At the DFT (r2SCAN) level, Ta2NbPt (space group Fm-3m) shows an electronic density of states near the Fermi level (within about 0.2 eV) of 0.926 states/eV per atom, a ⟨vF⟩ of 3.547 10⁵ m/s, an orientationally averaged unscreened plasma frequency of 4.936 eV and a ρ × λ (directional average) of 8.583 10⁻¹⁶ Ω m².